r2SCAN+rVV10 with HSE06 band edges gives a Se(10-10)/tetragonal BaTiO<sub>3</sub>(110) heterostructure a valence offset (film less substrate) of 1.48 eV and a conduction offset (film less substrate) of -0.226 eV.
r2SCAN+rVV10 predicts that the TaNi<sub>3</sub>(100)/AlWO<sub>4</sub>(20-1) interface (remark: this method failed a lab check: work of separation) has a work of separation of 1.61 J/m².
r2SCAN+rVV10 predicts that the TiAl(110)/GaAs(110) interface, fit 2 has a shortest distance across of 2.50 Å and an interface dipole of -0.452 eV.
r2SCAN+rVV10 predicts that the Cu<sub>3</sub>Au(100)/TbN(100) interface has a shortest distance across of 1.91 Å and an interface dipole of 1.58 eV.
r2SCAN+rVV10 predicts that the CoSi<sub>2</sub>(110)/GdGaO<sub>3</sub>(100) interface (remark: this method failed a lab check: work of separation) has a work of separation of 1.83 J/m².
dielectric-dependent PBE0 predicts that amorphous Sc0.6Al0.4O1.5 on GaN (remark: a learned potential made the glass) has a theoretical insulator gap of 6.45 eV.
r2SCAN+rVV10 with HSE06 band edges predicts that a BeTe(110)/rhombohedral BaTiO<sub>3</sub>(11-20) heterostructure has a valence offset (film less substrate) of 3.61 eV and a conduction offset (film less substrate) of 2.32 eV.
r2SCAN+rVV10 gives a bilayer with PbO on top of SnSe<sub>2</sub> (remark: unreliable, as it has next to no gap) a binding energy of 11.7 meV/Å², a spacing of 3.61 Å and an interface dipole of -0.514 eV.
r2SCAN+rVV10 with HSE06 band edges predicts that a CuAlS<sub>2</sub>(110)/Ta<sub>3</sub>N<sub>5</sub>(001) heterostructure has a valence offset (film less substrate) of 0.847 eV and a conduction offset (film less substrate) of 1.75 eV.
r2SCAN+rVV10 with HSE06 band edges predicts that Fm-3m Cu(100) on P212121 ZnO2H2(101) (remark: this method failed a lab check: a barrier's change between two metals on one substrate) has an electron barrier of 1.50 eV and a hole barrier of 3.42 eV.
r2SCAN+rVV10 with HSE06 band edges predicts that hexagonal La(0001) on top of CaMg<sub>2</sub>Bi<sub>2</sub>(0001), fit 2 (remark: this method failed a lab check: a barrier's change between two metals on one substrate) has an electron barrier of 0.371 eV.
r2SCAN+rVV10 gives the KNdS<sub>2</sub>(0001)/TbPO<sub>4</sub>(100) interface a work of separation of 0.212 J/m², a shortest distance across of 2.84 Å and an interface dipole of -0.520 eV.
DFT-r2SCAN predicts that SnSbTe3 in P21/m (remark: the crystal is unstable) has an energy given off on taking up solid Mg of 2.29 eV per Mg atom.
r2SCAN+rVV10 gives the Re(0001)/LiB<sub>3</sub>O<sub>5</sub>(100) interface, fit 2 a shortest distance across of 2.12 Å and an interface dipole of 0.729 eV.
r2SCAN+rVV10 predicts that Fd-3m Ti2C(100) on F-43m AlSb(100) has a shortest distance across of 2.00 Å and an interface dipole of -1.10 eV.
r2SCAN with hybrid band edges predicts that the 4H-SiC–Mg<sub>2</sub>Y<sub>2</sub>O<sub>5</sub> interface (remark: a learned potential made the glass) has a hole barrier of 2.53 eV.
r2SCAN+rVV10 predicts that the InSb(111)A/SnSe(100) [Pnma] interface has a work of separation of 0.466 J/m² and a shortest distance across of 3.01 Å.
DFT-r2SCAN gives W3Al on amorphous SiO2 (remark: a learned potential made the glass) an effective work function of 4.25 eV, a work function of the parted electrode of 4.24 eV and a unrelaxed work of separation of 1.34 J/m².
r2SCAN+rVV10 gives the Ag(111)/Co<sub>2</sub>B(101) interface a work of separation of 2.69 J/m², a shortest distance across of 2.37 Å and a contact potential of 0.109 eV.
r2SCAN+rVV10 with HSE06 band edges predicts that a Nb(110) coating on Al<sub>2</sub>O<sub>3</sub>(100) (β-gallia type) has an electron barrier of 2.00 eV.
DFT-r2SCAN gives Lu/ZnSe(001) an interface energy of -2.99 J/m².
r2SCAN+rVV10 with HSE06 band edges predicts that a Ga<sub>2</sub>AsP(100) [zincblende (110)]/PbSe(100) heterostructure, fit 3 has a valence offset (film less substrate) of -0.245 eV and a conduction offset (film less substrate) of 1.20 eV.
DFT-r2SCAN predicts that Hf5Ge3 in P63/mcm has a bulk modulus of 141 GPa.
r2SCAN+rVV10 with HSE06 band edges gives a BaHI(001)/Sc<sub>2</sub>O<sub>3</sub>(110) heterostructure, fit 2 a valence offset (film less substrate) of 1.29 eV and a conduction offset (film less substrate) of -0.901 eV.